Simulation summary

Carbon-site lithium (Li(C)) in 4H-SiC (4H polytype, quasi-cubic (k) C site, charge -1, Li relaxed off the site, like an interstitial beside a vacancy, no free-carrier scattering, averaged over directions) was studied in PBEsol (partly with r²SCAN force constants) + T-matrix and Boltzmann transport (remark: the same calculation in r2SCAN missed its lab check on dopants that give free carriers; the defect's scattering is probably a little low; rough, as it's largely extrapolated to long waves; from a small supercell, whose images affect the defect strongly), where its lattice thermal conductivity at 300 K (1e21 defects/cm³) equals 72.4 W/(m K).